Computed values

Be2SnGeAs4 (I-4), +2% biaxial strain in the (001) plane, other dimensions held | PBEsol | lowest zone-center optical phonon frequency (negative if imaginary): 86.04 cm^-1
triclinic BaAl₂SiSe₆ (P1, no. 1), +2.4% isotropic strain within the (010) plane | r²SCAN | lowest zone-center optical phonon frequency (negative if imaginary): 40.29 cm^-1
Mo2GaC MAX phase (P63/mmc), +1% uniaxial strain along [1-100] | PET-OMat-S (machine-learned potential) | lowest zone-center optical phonon frequency (negative if imaginary): 74.39 cm^-1
tetragonal LaIrGe₂Sn (I4mm, no. 107) | HSE06 | lowest zone-center optical phonon frequency (negative if imaginary): 77.60 cm^-1
monoclinic BaGeAs₂O₈ (C2/m, no. 12), +1% isotropic strain within the (001) plane | PBEsol | lowest zone-center optical phonon frequency (negative if imaginary): 48.52 cm^-1
tetragonal ordered CaCuSb₀.₂₅As₀.₇₅ (I4mm, no. 107) | PBEsol | lowest zone-center optical phonon frequency (negative if imaginary): 69.75 cm^-1
Al2NP (P3m1), at 7.5 GPa | PBEsol | lowest zone-center optical phonon frequency (negative if imaginary): 139.3 cm^-1
rhombohedral ordered Si₀.₂₅Ge₀.₇₅ (R3m, no. 160), -1.5% isotropic strain within the (0001) plane | Tersoff (force field) | lowest zone-center optical phonon frequency (negative if imaginary): 82.10 cm^-1
tetragonal B₂PAs (P4̄m2, no. 115) | r²SCAN | lowest zone-center optical phonon frequency (negative if imaginary): 261.0 cm^-1 | direction-averaged lattice contribution to the thermal conductivity at 300 K: 408.1 W/m·K | lattice contribution to the thermal conductivity normal to the c axis at 300 K: 438.2 W/m·K | phonon thermal conductivity along the c-axis at 300 K: 347.8 W/m·K | isotopically pure lattice thermal conductivity κ_pure at 300 K, averaged over x, y and z: 435.8 W/m·K
cubic Zr₂MoAu (Fm3̄m, no. 225), at the lattice parameters of Ti₂MoAu | r²SCAN | lowest zone-center optical phonon frequency (negative if imaginary): 178.5 cm^-1
2H-ScCuO₂ (P6₃/mmc, no. 194), +2.25% shear deformation between [0001] and [112̄0] | r²SCAN | lowest zone-center optical phonon frequency (negative if imaginary): 48.98 cm^-1
CsRb3Tl2In2Te4 (Pm) | r²SCAN | lowest zone-center optical phonon frequency (negative if imaginary): 20.27 cm^-1
cubic ordered InAs₀.₂₅P₀.₇₅ (Pm3̄m, no. 221), +1% uniaxial strain parallel to [110] | GFN1-xTB (tight binding) | lowest zone-center optical phonon frequency (negative if imaginary): 31.57 cm^-1
L21 Co₂FeAl | EAM (force field) | lowest zone-center optical phonon frequency (negative if imaginary): 194.8 cm^-1
hexagonal NiSn (P6₃/mmc, no. 194) | PBEsol | lowest zone-center optical phonon frequency (negative if imaginary): 138.6 cm^-1
WNb2Rh3 (P4/mmm) | HSE06 | lowest zone-center optical phonon frequency (negative if imaginary): 79.42 cm^-1
cubic HgTe (F4̄3m, no. 216), +2.4% biaxial strain in (001), no Poisson relaxation | WC | lowest zone-center optical phonon frequency (negative if imaginary): 117.9 cm^-1
wolframite-type NiMoO₄ (P2/c, no. 13), +2% biaxial strain in (010), no Poisson relaxation | HSE06 (remark: not the ground state) | lowest zone-center optical phonon frequency (negative if imaginary): 78.19 cm^-1
tetragonal ordered CdS₀.₂₅Se₀.₅Te₀.₂₅ (P4mm, no. 99) | r²SCAN | lowest zone-center optical phonon frequency (negative if imaginary): 20.92 cm^-1
trigonal HgO (P3₂21, no. 154), +4.5% isotropic strain within the (112̄0) plane | SevenNet-0+D3(BJ) (machine-learned potential) | lowest zone-center optical phonon frequency (negative if imaginary): 30.60 cm^-1
orthorhombic Y₂InSbO₇ (Ama2, no. 40), at the lattice parameters of Y₂InBiO₇ | r²SCAN | lowest zone-center optical phonon frequency (negative if imaginary): 76.62 cm^-1 | mean high-frequency relative permittivity: 4.068 | isotropically averaged refractive index n(λ → ∞): 2.017
rhombohedral ordered In₀.₆Al₀.₄As₀.₆Sb₀.₄ (R3m, no. 160), -1.5% isotropic strain within the (101̄0) plane | PBEsol | lowest zone-center optical phonon frequency (negative if imaginary): 25.93 cm^-1
rhombohedral LuCoH₆ (R3̄m, no. 166), +0.75% isotropic strain within the (0001) plane | r²SCAN | lowest zone-center optical phonon frequency (negative if imaginary): 65.12 cm^-1 | mean high-frequency relative permittivity: 7.290 | isotropically averaged refractive index n(λ → ∞): 2.700 | signed birefringence (n_ε − n_ω): 0.135
tetragonal BeZnGe₂As₄ (I4̄, no. 82), -1% uniaxial strain parallel to [110] | SevenNet-l3i5+D3(BJ) (machine-learned potential) | lowest zone-center optical phonon frequency (negative if imaginary): 70.50 cm^-1
Pb3SnS4 (R-3m) | r²SCAN | lowest zone-center optical phonon frequency (negative if imaginary): -39.65 cm^-1
cubic Pd₇Cd (Fm3̄m, no. 225), -2.4% uniaxial strain parallel to [110] | PBEsol | lowest zone-center optical phonon frequency (negative if imaginary): 91.89 cm^-1
rhombohedral In₂Ga₃NAs₄ (R3m, no. 160), +1% isotropic strain within the (0001) plane | PBEsol | lowest zone-center optical phonon frequency (negative if imaginary): 34.84 cm^-1
orthorhombic AuAgIn₃Sn (Pmm2, no. 25), external pressure of 1.5 GPa | r²SCAN | lowest zone-center optical phonon frequency (negative if imaginary): 48.98 cm^-1
tetragonal Mn₂Fe₂Ni (I4mm, no. 107), +1% uniaxial strain parallel to [001] | PBEsol (remark: doubtful) | lowest zone-center optical phonon frequency (negative if imaginary): 120.2 cm^-1
orthorhombic ordered Hf₀.₅Ti₁.₅N (Amm2, no. 38) | PBEsol | lowest zone-center optical phonon frequency (negative if imaginary): 65.85 cm^-1
tetragonal ZrSnO₄ (I4̄m2, no. 119), +1.6% isotropic strain within the (001) plane | PBEsol | lowest zone-center optical phonon frequency (negative if imaginary): 135.8 cm^-1 | direction-averaged lattice contribution to the thermal conductivity at 300 K: 17.97 W/m·K | lattice contribution to the thermal conductivity normal to the c axis at 300 K: 21.49 W/m·K | phonon thermal conductivity along the c-axis at 300 K: 10.91 W/m·K | isotopically pure lattice thermal conductivity κ_pure at 300 K, averaged over x, y and z: 18.30 W/m·K
tetragonal LiFeI₄ (I4̄, no. 82) | r²SCAN (remark: not the ground state) | lowest zone-center optical phonon frequency (negative if imaginary): 30.72 cm^-1